Simulation summary

According to transition-state theory with Eckart tunneling on r2SCAN-D4//ωB97X-D3(BJ), the gas-phase silylation SnCl4 + SiH4 → Sn(SiH3)Cl3 + HCl (remark: not checked against measurements) has a base-10 logarithm of the limiting high-pressure rate constant k_∞ in cm³ molecule⁻¹ s⁻¹ at 100 °C of -36.4, a base-10 logarithm of the limiting high-pressure rate constant k_∞ in cm³ molecule⁻¹ s⁻¹ at 200 °C of -31.4, a base-10 logarithm of the limiting high-pressure rate constant k_∞ in cm³ molecule⁻¹ s⁻¹ at 300 °C of -28.0 and a base-10 logarithm of the limiting high-pressure rate constant k_∞ in cm³ molecule⁻¹ s⁻¹ at 400 °C of -25.6.